Simulation summary

According to r2SCAN on r2SCAN+rVV10 geometries, a surface Mg atom (bonded to 3 O, and to F of the adsorbate; 0.6 Å above the adsorbate-free surface's top heavy atom) beside reacted XeF2 (split into Xe (with no bond to the surface) and 2 × F (on Mg)) on MgO(100) (clean surface) (coverage 0.71 × 10¹⁴ cm⁻²) (remark: other products may be lower) has a Bader charge of Mg (ground state) of 1.69 e and a Bader charge of Mg (with the core hole, counting its charge) of 2.27 e.
According to r2SCAN+rVV10 on rescaled r2SCAN geometries, a S interstitial in zirconium disilicide (ZrSi2) in #63 (S_Si plus the kicked-out Si atom, p_S2 = 1 bar, competing compounds not considered) (remark: not checked against measurements) has a log10 of the solubility in S atoms per host atom (100 °C) of -37.6, a log10 of the solubility in S atoms per host atom (400 °C) of -22.8 and a log10 of the solubility in S atoms per host atom (800 °C) of -15.9.
According to HSE06-D3(BJ)//r2SCAN+rVV10 with a ωB97M-V cluster correction, the etch step (*Si)3Si• + C2F6(g) → (*Si)3SiF + CF3(CF2)(g) (the dangling bond taking F from C2F6) on H-covered Si(111) with one adatom bound to each topmost Si (in-plane cell area of 1.15 nm²) (remark: not checked against measurements) has an adsorption energy before reaction (negative if bound) of -0.15 eV, a reaction energy (from the separated reactants to the separated products) of -0.42 eV, a reaction energy (from the separated reactants to the adsorbed products, before desorption) of -0.63 eV and a desorption energy of the gaseous product of 0.21 eV.
According to PBEsol on r2SCAN+rVV10 geometries, perovskite SrTiO3:Ca,Hf (2 Ca_Sr + 2 Hf_Ti per 8 f.u.) (stress-free P1 structure, one SQS configuration, axes of the pseudocubic cell with a ≤ b ≤ c) (remark: not checked against measurements) has a mean Born effective charge of O along a of -3.01 e, a mean Born effective charge of O along b of -3.01 e and a mean Born effective charge of O along c of -2.83 e.
At the r2SCAN meta-GGA level, an extra F atom in amorphous Ta4N (in one cell, at the most stable site, with nearby atoms Ta 2.21, Ta 2.23, Ta 2.49, Ta 2.55 Å away) (remark: a most stable site has a host atom moved to another place, and a lower one may have been missed; a learned potential made the glass) shows a vibrational frequency of F in the fixed host (lowest of three modes) of 149 cm⁻¹, a vibrational frequency of F in the fixed host (middle of three modes) of 215 cm⁻¹ and a vibrational frequency of F in the fixed host (highest of three modes) of 337 cm⁻¹.
According to RPBE, diffusion of the pair of substitutional Cu and a vacancy on Si sites along the (011) twin boundary in MnP-type NiSi (remark: not checked against measurements) has a segregation energy from the same defect in bulk NiSi (negative if bound) of -0.29 eV.
At the HSE06-D3(BJ)//r2SCAN+rVV10 level, the reaction Hf(dmae)2* + Cl* + Hdmae(g) → Hf(dmae)3* + HCl(g) (dmae = 2-dimethylaminoethoxide) at a top Hf atom (originally bonded to 4 O and 3 Cl) on chlorinated monoclinic HfO2(-111), with 9.2 Cl per nm² (1.31 nm² cell) (remark: not checked against measurements; includes the strain of a crowded layer; may include a rearrangement of the surface) shows a reaction energy of the ligand's uptake of 0.02 eV.
At the GGA-PBEsol level, substitutional Rh on the Nb site at the 1/2⟨111⟩ screw dislocation in niobium (Nb) in #229 (1/2⟨111⟩ dislocation, line along ⟨111⟩, one defect every 8.5 Å along the dislocation) shows a distance from Rh to its nearest atom (at the core) of 2.73 Å, a Löwdin charge of Rh (at the core) of 0.21 e, a distance of its best site from the core's centre of 8.9 Å and an excess Voronoi volume of its best site in the clean core of -0.6 %.
At the LAK on r2SCAN geometries level, a Zn atom (bonded to 4 O at 1.96 to 2.05 Å) in indium zinc oxide (amorphous, 1 In per 1 Zn) (defect-free, melt-quenched sample 6) (remark: such values missed their lab check; a learned potential made the glass) shows a quadrupole coupling C_Q of ⁶⁷Zn of 15.2 MHz.
At the rev-vdW-DF2//r2SCAN+rVV10 level, the etch step (*N)2SiF2 + COF2(g) → (*N)SiF3 + *N(COF) (COF2 breaking the Si-N back bond; once the site has reacted with 1 HF; the site also has a dative bond to *NH2) on β-Si3N4(0001) with 6.0 F and 6.0 NH per nm² (1.50 nm² cell) (remark: not checked against measurements; other bonds change too) shows a reaction energy (from the separated reactants to the product, at the best site found) of -0.26 eV.
At the LAK on r2SCAN geometries level, an O atom (neighbours Ga at 1.95 Å (which has 5 O), Zn at 2.11 Å (3 O), In at 2.34 Å (5 O), In at 2.36 Å (6 O), In at 2.46 Å (5 O); 2.1 Å from the defect) at an O vacancy (charge 0; the missing O was bonded to 2 In and 1 Zn; nearest metals Zn at 1.3 Å, In at 2.1 Å, In at 2.2 Å, Ga at 2.9 Å and Ga at 3.0 Å) in amorphous indium gallium zinc oxide with an atomic ratio of In:Ga:Zn = 2:1:3 (remark: such values missed their lab check; a learned potential made the glass; the sign means little, as η is near 1) shows a quadrupole coupling C_Q of ¹⁷O of -2.13 MHz and a field-gradient asymmetry η of 0.82.
According to GGA-PBEsol, S diffusion along the (10-11)[1-210] symmetric tilt grain boundary in hcp Ru (remark: the same calculation in r2SCAN missed its lab check) has an activation energy including any defect formation (along [1-210]) of 2.41 eV, an activation energy including any defect formation (along [10-1-2]) of 3.96 eV, an activation energy in the easiest direction minus the bulk's of -0.82 eV and an activation energy in the easiest direction minus the bulk's, plus the segregation energy of -1.93 eV.
According to LAK on r2SCAN geometries, an O atom (bonded to 1 Ga and 2 Zn at 1.81 to 1.96 Å) in gallium zinc oxide (amorphous, 5 Ga per 1 Zn) (defect-free, melt-quenched sample 6) (remark: such values missed their lab check; a learned potential made the glass) has a quadrupole coupling C_Q of ¹⁷O of 5.02 MHz.
At the r2SCAN+rVV10 level, the added Co atom (originally bonded to 4 Cl) carrying 2 CH3CN on CoCl2(10-14) with one added CoCl2 unit (cell area 1.49 nm²) shows a Bader charge of the Co atom of 1.30 e, a total Bader charge of the ligands of 0.10 e, an outward displacement of the Co atom of 0.73 Å, a length of the Co atom's shortest bond to the surface of 2.35 Å and a number of the Co atom's remaining bonds to the surface of 3.
According to HISS, H-containing B_Si complex near the SiO2/Si(001) interface (model no. 3) (7.7 Å on the silicon side of interface no. 1) (remark: one site in one model; not checked against measurements) has a passivation reaction energy (negative if exothermic) exchanging atoms with H2 molecules (Fermi level at mid-gap of Si) of 0.38 eV.
At the RPBE on r2SCAN geometries level, interstitial Zr in amorphous Ru70Ta30 (largest interstitial voids as initial sites, relaxed, arithmetic mean over sites) (remark: not checked against measurements; a learned potential made the glass) shows a solution energy (against bulk Zr) of -0.50 eV and a solution energy at the easiest hop's saddle (against bulk Zr) of 1.40 eV.
According to harmonic transition-state theory on RPBE//rev-vdW-DF2, WCl* decomposition into W* and Cl* on the Si-terminated (112) surface of the tetragonal polymorph of WSi2 precovered with 12.1 Si atoms per nm² (A = 1.24 nm²) (remark: the surface itself rearranges; the layer rearranges into a higher form than its reference, and a lower one may exist) has a log10 of the backward rate constant in s⁻¹ (300 °C, per site at unit coverages) of 6.1.
According to HSE06 hybrid DFT, P on Si's site next to interstitial H in ZrSiO4 in I41/amd (charge -1, spin 1/2, about C1 symmetry, nucleus: P with 1 H at 1.38 Å and 4 O at 1.58 to 1.71 Å, part of the defect, 3.83 Å from the atom with the most spin) (remark: this charge is never the stable one; the isotropic part lacks core polarization) has an isotropic ³¹P hyperfine coupling a of 1.51 MHz and an axial ³¹P hyperfine coupling b (A∥ = a + 2b) of 2.24 MHz.
At the ωB97M-V with measured sublimation enthalpies and rev-vdW-DF2's formation energy of the solid level, the gas-to-solid reaction Ti(N(CH3)2)4(g) + 2 SiHCl3(g) → TiSi2(s) + 4 HCN(g) + 4 CH4(g) + 6 HCl(g) (remark: this method missed its lab check) shows a reaction enthalpy at 298 K of 7.61 eV.
At the level of a mean-field microkinetic model on r2SCAN+rVV10//rev-vdW-DF2 (worse than guessing on published processes), the CpRh(C2H4)2/purge/O2/purge/H2/purge recipe for thermal ALD of Rh on Rh(100) (doses: 10 Pa for 2 s then 100 Pa for 10 s then 100 Pa for 10 s, with 5 s purges) (remark: this model missed its lab check; the precursor already loosens a ligand as it lands; the model has no sink for the precursor's carbon, so any that stays limits growth; no sign that the precursor is stable; saturation is unsure, as dense layers rebuild the surface) shows a highest temperature of the ALD window (scanned from 50 to 400 °C) of 400 °C.
At the G0W0@ωB97X-D3(BJ)//ωB97X-D3(BJ) level, gaseous SiH(OMe)2 (name: hydridodimethoxosilicon) (remark: not checked against measurements) shows a binding energy of occupied level 13 (counted from the highest, with levels of like energy grouped) of 16.1 eV, a binding energy of occupied level 14 (counted from the highest, with levels of like energy grouped) of 16.6 eV, a binding energy of occupied level 15 (counted from the highest, with levels of like energy grouped) of 18.1 eV, a binding energy of occupied level 16 (counted from the highest, with levels of like energy grouped) of 22.8 eV, a binding energy of occupied level 17 (counted from the highest, with levels of like energy grouped) of 31.2 eV and a binding energy of occupied level 18 (counted from the highest, with levels of like energy grouped) of 31.7 eV.
According to rev-vdW-DF2//r2SCAN+rVV10, the removal of one surface atom as GeCl3(g) on initially bare Ge(100), with buckled dimers (p(2×2)), after adsorbing 7.8 Cl per nm² (1.28 nm² cell) (remark: not checked against measurements; a rebuilt layer, which a real surface needn't reach; an upper bound) has a removal energy (at the easiest site found, with any ligands taken from the surface) of 1.93 eV.
According to r2SCAN with half a core hole, an O atom (neighbours Ga at 1.78 Å (which has 4 O), Ga at 1.86 Å (5 O); 2.41 Å from the defect) at an O vacancy (charge +2; the missing O was bonded to 3 Ga; nearest metals Ga at 1.9 Å, Ga at 2.2 Å, Ga at 2.8 Å, Ga at 3.0 Å and Ga at 3.3 Å) in indium gallium oxide (amorphous, 1 In per 5 Ga) (spectrum broadened by 1 eV, photon energies calibrated using the experimental ZnO peak) (remark: such values missed their lab check; a learned potential made the glass; includes a lasting rearrangement of the glass) has an onset of the O K-edge absorption (where the cross-section reaches 0.25 Mb) of 532.09 eV, a centroid of the O K-edge absorption (over 528 to 548 eV) of 538.63 eV, a peak energy of the O K-edge absorption (1st of 3 peaks) of 534.4 eV, a peak energy of the O K-edge absorption (2nd of 3 peaks) of 537.3 eV and a peak energy of the O K-edge absorption (3rd of 3 peaks) of 543.6 eV.
According to r2SCAN+rVV10//rev-vdW-DF2, Cl adsorbed on the Co/Si-terminated (100) surface of CoSi with 5.1 preadsorbed I atoms per nm² (A = 1.17 nm²) (remark: the same calculation in rev-vdW-DF2 missed its lab check on clean surfaces; the layer rearranges into a higher form than its reference, and a lower one may exist; the search may have missed a lower arrangement of the layer; the slab's lower magnetic state isn't used) has an adsorption energy (negative if bound) of -2.35 eV and a change in adsorption energy from the clean surface (positive if weaker) of 1.20 eV.